Computed values

In₅Te₆ (space group C2/m), -4.5% biaxial strain in the (010) plane, other dimensions held; PET-OMAD-S (machine-learned potential); energy relative to the unstrained structure 34.71 meV per atom; mean in-plane stress σ∥ (positive = tensile) -4.724 GPa
Ir₄Mg₂SrSi₄ (space group I4̄2m), -1% uniaxial strain along [100]; PET-MAD-S 1.6 (machine-learned potential); energy relative to the unstrained structure 1.158 meV per atom; σ_uniaxial (tensile > 0) -1.978 GPa